Simulation summary

DD-PBE0 gives an O vacancy in amorphous In-Ga-Zn oxide (In:Ga:Zn = 4:2:3) (168-atom sample no. 2) (remark: a learned potential made the glass; not checked against measurements) a long-range migration barrier from the deepest site (charge +2) of 1.35 eV.
ωB97X-D3(BJ) gives gaseous MoBr(CO)2⁺ (triplet, cation of: bromodicarbonylmolybdenum) (remark: a ground state's spin is unsure) a zero-point energy of 0.468 eV, a lowest harmonic wavenumber of 70 cm-1 and a highest harmonic wavenumber of 2238 cm-1.
RPBE predicts that interstitial He in Rh in Fm-3m (in the lowest form on its migration path) (remark: the same calculation in PBEsol missed its lab check) has a lowest principal value of the elastic dipole (positive if it expands the crystal) of 9.7 eV, a middle principal value of the elastic dipole (positive if it expands the crystal) of 13.6 eV and a highest principal value of the elastic dipole (positive if it expands the crystal) of 13.6 eV.
PBEsol ΔSCF on r2SCAN geometries predicts that an added O atom (bonded to 5 Ti at 2.06 to 2.25 Å; in the electrode's outer plane) at O on N's site (in the electrode's outer plane) in a stack of amorphous Al2O3 between TiN(001) electrodes with 5.2 more O per nm² (remark: atoms' shifts narrowly missed their lab check; one small model of the interface; the stack has a lower, rebuilt form; the oxide's binding energies are probably too high) has a core-level O 1s binding energy (from the Fermi level, calibrated to one measured line) of 530.67 eV.
DFT-r2SCAN predicts that a free-standing 2.93 nm thick (100) film of PtAl in P213 (24 atomic layers, both faces Al/Pt-terminated and cut 0.92 Å above the next Al/Pt layer, 300 K, current along the more conductive in-plane <100> axis, by projection on atomic spheres) has a share of the ballistic conductance (layer 19 from the top, Al/Pt) of 3.9 %, a share of the ballistic conductance (layer 20 from the top, Al/Pt) of 4.7 %, a share of the ballistic conductance (layer 21 from the top, Al/Pt) of 5.9 %, a share of the ballistic conductance (layer 22 from the top, Al/Pt) of 5.7 %, a share of the ballistic conductance (layer 23 from the top, Al/Pt) of 8.9 % and a share of the ballistic conductance (layer 24 from the top, Al/Pt) of 8.3 %.
rev-vdW-DF2 predicts that In_Sn in free-standing puckered monolayer SnS (remark: a lower bound, as the guest's own compounds aren't counted; not checked against measurements) has a formation energy when neutral (Sn-rich, with In from solid In) of 0.59 eV and a formation energy when neutral (S-rich, with In from solid In) of -0.24 eV.
binary-encounter-Bethe (BEB) theory on Hartree-Fock orbitals with an ωB97M-V threshold gives gaseous MoCl(NCMe) (name: (acetonitrile)chloromolybdenum) (remark: not checked against measurements; Hartree-Fock's electronic state may differ from DFT's; a ground state's spin is unsure) an electron-impact ionization rate coefficient (Maxwellian electrons, kT = 2 eV) of 1.1e-15 m³/s, an electron-impact ionization rate coefficient (Maxwellian electrons, kT = 3 eV) of 6.4e-15 m³/s, an electron-impact ionization rate coefficient (Maxwellian electrons, kT = 5 eV) of 3.1e-14 m³/s and an electron-impact ionization rate coefficient (Maxwellian electrons, kT = 10 eV) of 1.3e-13 m³/s.
HSE06+D3(BJ)//r2SCAN+rVV10 predicts that a single Ni adatom on uncoated InP(110) (including any reaction with the surface) (remark: the same calculation in r2SCAN+rVV10 missed its lab check; an atom lies within the surface; it reacts with the surface, and a lower structure may well be missing) has a binding energy against the free atom (positive if bound) of 2.84 eV.
PBE0-D3(BJ)//ωB97X-D3(BJ) predicts that the gas-phase dissociation AlMeI → AlMe + I (remark: not checked against measurements) has a bond dissociation energy at 0 K of 2.36 eV.
r2SCAN+rVV10 predicts that the band of the Si-H stretch of SiH3 bonded to Si (one mode per cell) at the reacting site after the step Si2H6(g) → Si2H5* + H* (at an adatom and the nearest rest atom (bare Si and bare Si)) on clean Si(111)-2×2 with adatoms (1.5 nm² cell) (remark: not checked against measurements; this method's intensities are noisy on Si and Ge, and weak ones by twofold or more; the product may have lower forms) has an infrared intensity (per cell, field normal to the surface) of 21 km/mol.
DFT-r2SCAN predicts that GaAs (F-43m) with Cd on 6.25% of the Ga sites (1.4×10²¹ cm⁻³) (periodic array of neutral dopants, at the undoped r2SCAN lattice) (remark: not checked against measurements) has a change from spin-orbit coupling in the Fermi level's depth in the band (undoped host with as many holes in rigid bands) of 0.102 eV.
DFT-r2SCAN gives a Zn atom (neighbours O at 1.93, 1.95 and 1.97 Å; nearest metal Zn at 2.74 Å; 1.89 Å from the defect) at an O vacancy (charge +1; the missing O was bonded to 1 In and 2 Zn; nearest metals Zn at 1.7 Å, Zn at 1.9 Å, In at 2.1 Å, Zn at 3.4 Å and Zn at 3.5 Å) in amorphous In-Zn oxide (In:Zn = 1:1) (remark: not checked against measurements; a learned potential made the glass; the isotropic part lacks core polarization; this form is never the stable one in HSE06) an isotropic ⁶⁷Zn hyperfine coupling of 109 MHz, a principal ⁶⁷Zn hyperfine value (smallest in size) of 102 MHz, a principal ⁶⁷Zn hyperfine value (middle in size) of 102 MHz and a principal ⁶⁷Zn hyperfine value (largest in size) of 123 MHz.